First-principles data

Ag1 Au2 Rb1 Se2 [No. 12] by HLE16 -> m_e* 0.82 m0
Ca2SrI6 [P-62m] by r²SCAN+SOC -> m_e* 0.60 m0
Cu2 La1 O2 Sc1 Te2 [No. 99] by BLYP+U -> m_e* 0.89 m0
IrSF [P3m1] by SCAN (remark: doubtful) -> m_e* 3.07 m0
BaTa2Se6 [P-31m] by HSE12s -> m_e* 0.70 m0
F6 In1 Sb1 [No. 12] by MGGAC (remark: doubtful) -> m_e* 0.60 m0
Ca3 Li1 O4 Tl1 [No. 8] by DFT (r2SCAN) -> m_e* 0.99 m0
O8 P1 V1 Y2 [No. 119] by DFT (r2SCAN) -> m_e* 1.84 m0
Ag1 K5 O2 Po1 [No. 123] by DFT (r2SCAN) (remark: doubtful) -> m_e* 0.55 m0
C2 Si1 Ti1 [No. 31] by DFT (r2SCAN) -> m_e* 0.55 m0
Cs1 I4 K1 Rb2 [No. 65] by DFT (PBEsol) -> m_e* 0.33 m0
Ge1 Hf1 Ir1 Li1 [No. 216] by LAK -> m_e* 0.54 m0
Cd1 Pb4 Se4 Te1 [No. 87] by DFT (PBEsol) (remark: doubtful: the gap is so narrow that the bands may be inverted) -> m_e* 0.19 m0
PbTi2SnO6 [R3m] by hybrid DFT (HSE06) -> m_e* 1.36 m0
Ga1 Se3 Y1 [No. 160] by r²SCAN+D3(BJ) -> m_e* 0.16 m0
Pb1 S2 Se2 Zn3 [No. 6] by DFT (r2SCAN) -> m_e* 0.50 m0
F5 K2 Na1 Rb2 [No. 12] by DFT (r2SCAN) -> m_e* 0.52 m0
Sr3BeN2O [P4/mmm] by DFT (r2SCAN) -> m_e* 0.32 m0
Al4PAs2Sb [P-4m2] by DFT-LDA -> m_e* 0.29 m0
Ge1 In1 S3 [No. 12] by optB86b-vdW -> m_e* 0.30 m0
Hf2 S5 Se1 Zr1 [No. 8] by mBEEF -> m_e* 0.62 m0
O6 Pd2 Ti1 [No. 162] by AK13 -> m_e* 0.70 m0
F6 Hf1 Li1 Tl1 [No. 149] by DFT (r2SCAN) -> m_e* 0.95 m0
CaHgC4N4S4 [I-4] by hybrid DFT (HSE06) -> m_e* 1.51 m0